{"formula": "CsLi2Cl3", "sg": "Immm", "xc": "DFT (r2SCAN)", "ΔEf [eV atom⁻¹]": -2.14}
{"formula": "Ga4PAs2Sb", "sg": "I-4", "xc": "DFT (r2SCAN)", "ΔEf [eV atom⁻¹]": -0.39}
{"formula": "V5Co", "sg": "Cmmm", "xc": "SevenNet-l3i5 (machine-learned potential)", "ΔEf [eV atom⁻¹]": -0.08}
{"formula": "Al3GaSb2Bi2", "sg": "Fmm2", "xc": "DFT-PBEsol", "ΔEf [eV atom⁻¹]": -0.01}
{"formula": "ZnSiN2", "sg": "R-3m", "xc": "PET-OMat-S (machine-learned potential)", "ΔEf [eV atom⁻¹]": -0.37}
{"formula": "V2TiZr3C6", "sg": "P3m1", "xc": "optPBE-vdW", "ΔEf [eV atom⁻¹]": -0.74}
{"formula": "Cd5MgTe6", "sg": "R3", "xc": "MACE-MPA-0+D3(BJ) (machine-learned potential)", "ΔEf [eV atom⁻¹]": -0.43}
{"formula": "MnRb2F5Br", "sg": "I4mm", "xc": "r2SCAN+rVV10", "ΔEf [eV atom⁻¹]": -2.77}
{"formula": "Ni2Cr", "sg": "P63/mmc", "xc": "DFT-PBEsol", "ΔEf [eV atom⁻¹]": 0.05}
{"formula": "HfTaAl4", "sg": "F-43m", "xc": "hybrid DFT (HSE06)", "ΔEf [eV atom⁻¹]": -0.37}
{"formula": "ordered VSe1.25S0.75", "sg": "Cm", "xc": "r2SCAN+D3(BJ)", "ΔEf [eV atom⁻¹]": -0.93}
{"formula": "AlGaBaTe4", "sg": "P4/nbm", "xc": "PET-OMat-S+D3(BJ) (machine-learned potential)", "ΔEf [eV atom⁻¹]": -0.81}
{"formula": "B1 RaSe", "xc": "PBEsol+SOC", "ΔEf [eV atom⁻¹]": -1.90}
{"formula": "NaClF6", "sg": "R-3", "xc": "PBEsol+D3(BJ)", "ΔEf [eV atom⁻¹]": -1.22}
{"formula": "Ba3SSe2", "sg": "P-3m1", "xc": "DFT-PBEsol", "ΔEf [eV atom⁻¹]": -2.09}
{"formula": "AlGaPN", "sg": "Pmm2", "xc": "hybrid DFT (HSE06)", "remark": "doubtful: it includes the strain energy of another functional's geometry", "ΔEf [eV atom⁻¹]": -0.54}
{"formula": "In3AlN4", "sg": "Pm", "xc": "hybrid DFT (HSE06)", "ΔEf [eV atom⁻¹]": -0.27}
{"formula": "CoBaSO", "sg": "P21/m", "xc": "DFT-PBEsol", "ΔEf [eV atom⁻¹]": -1.53}
{"formula": "La2AlInO6", "sg": "R-3", "xc": "SCAN+rVV10", "ΔEf [eV atom⁻¹]": -3.30}
{"formula": "ScLaNa2SeS3", "sg": "Pm", "xc": "DFT-PBEsol", "ΔEf [eV atom⁻¹]": -1.75}
{"formula": "ScNbFe4", "sg": "F-43m", "xc": "DFT (r2SCAN)", "ΔEf [eV atom⁻¹]": -0.11}
{"formula": "D022 Ni3V", "sg": "I4/mmm", "xc": "MACE-MPA-0 (machine-learned potential)", "ΔEf [eV atom⁻¹]": -0.25}
{"formula": "Cd2Si2As3N", "sg": "C2", "xc": "DFT (LDA)", "remark": "doubtful: it includes the strain energy of another functional's geometry", "ΔEf [eV atom⁻¹]": -0.24}
{"formula": "AlSr3O", "sg": "Pm-3m", "xc": "DFT (r2SCAN)", "ΔEf [eV atom⁻¹]": -1.28}